1. cubic C (carbon) (Fd$\bar{3}$m), substitutional Na (Na$_{C}$), charge -2, spin 1/2, about C3v symmetry, nucleus: C with 3 C at 1.47 Å and 1 Na at 1.86 Å, with the most spin: DD-PBE0 on HSE06 geometries isotropic ¹³C hyperfine coupling constant 80.5 MHz, dipolar part of the ¹³C hyperfine interaction, (A∥ − A$_{iso}$)/2 72.1 MHz, Voronoi atomic spin population ρ 0.568 electrons
2. 4H-silicon carbide, complex of the N interstitial and a substitutional Cl impurity at the C site (N$_{i}$–Cl$_{C}$), 4H polytype, charge -1, spin 1/2, on the hexagonal site of C, about Cs symmetry, nucleus: C with 4 Si at 1.88 to 1.89 Å, 3.54 Å from the atom with the most spin, mean of 2 alike: r2SCAN on HSE06 geometries (remark: in a test radical the isotropic part was over 25% off the all-electron value) isotropic ¹³C hyperfine coupling constant 23.5 MHz, dipolar part of the ¹³C hyperfine interaction, (A∥ − A$_{iso}$)/2 0.23 MHz